* ordered LiTa0.75Nb0.25O3 [No. 146]: MACE-MPA-0 (machine-learned potential) S-wave velocity of the polycrystalline material 3.421 km s⁻¹, Debye temperature from elastic constants 508.2 K
* ordered InAs0.25P0.5Sb0.25 [No. 111]: r2SCAN S-wave velocity of the polycrystalline material 2.364 km s⁻¹, Debye temperature from elastic constants 256.4 K
* ordered K0.75Na0.25InTe2 [No. 89]: PET-OMAD-S (machine-learned potential) S-wave velocity of the polycrystalline material 1.397 km s⁻¹, Debye temperature from elastic constants 145.1 K
* ordered TlGaTe1.5Se0.5 [No. 42]: PBEsol S-wave velocity of the polycrystalline material 1.464 km s⁻¹, Debye temperature from elastic constants 158.7 K
* ordered Al0.75In0.25P0.25As0.75 [No. 38]: SevenNet-l3i5 (machine-learned potential) S-wave velocity of the polycrystalline material 2.875 km s⁻¹, Debye temperature from elastic constants 329.5 K
* Mg2Ge2AsP3 [C2]: SevenNet-0 (machine-learned potential) S-wave velocity of the polycrystalline material 2.440 km s⁻¹, Debye temperature from elastic constants 286.2 K
* Al2Ga2NPSb2 [No. 3]: PBEsol S-wave velocity of the polycrystalline material 2.176 km s⁻¹, Debye temperature from elastic constants 264.4 K
* ordered Na0.5Li0.5Ta0.5Nb0.5O3 [No. 146]: LDA S-wave velocity of the polycrystalline material 3.607 km s⁻¹, Debye temperature from elastic constants 537.0 K
* C3Si [No. 44]: Tersoff (force field) S-wave velocity of the polycrystalline material 11.77 km s⁻¹, Debye temperature from elastic constants 1904 K
* ordered Cd0.125Hg0.25Zn0.625S [No. 6]: PET-OMat-S (machine-learned potential) S-wave velocity of the polycrystalline material 2.183 km s⁻¹, Debye temperature from elastic constants 258.1 K
* Ba2ZrTaO6 [Fm-3m]: r2SCAN S-wave velocity of the polycrystalline material 3.574 km s⁻¹, Debye temperature from elastic constants 488.1 K
* ordered Mg0.5Cd0.5ZnSiO4 [No. 5]: MACE-MPA-0+D3(BJ) (machine-learned potential) (remark: doubtful: it relaxed to a cell whose proportions differ from the given one's by over 8%) S-wave velocity of the polycrystalline material 2.638 km s⁻¹, Debye temperature from elastic constants 387.5 K